According to rMS-RPBEl, Y2PBi (P4/nmm, tetragonal) has a heat of formation of -0.97 eV atom⁻¹.
According to LDA+SOC, SrPbFeBiO6 (F-43m, cubic) (at the lattice parameters of SrPbFeNbO6) has a net magnetic moment μ of 0.33 μ_B/atom.
According to r2SCAN-L, SrAgIrGe2 (I-4m2, tetragonal) has a cell volume per atom of 20.4 A^3/atom.
According to DFT-HSE06, BaSrCa2I8 (Immm, orthorhombic) has a calculated band-gap energy of 4.43 eV.